DFT results

When the (100) surface plane of monoclinic tin manganese telluride (Sn2MnTe4) (C2/m) (20.3 Å thin film) is calculated with r2SCAN (remark: doubtful: it includes the strain energy of another functional's geometry), the E_surf is 0.3 J/m². We ran mBEEF on the (11-20) surface plane of rhombohedral scandium chromium arsenide (ScCrAs2) (R-3m) (5.6 Å thin film) (remark: doubtful: it includes the strain energy of another functional's geometry) and found that its E_surf is 1.3 J/m².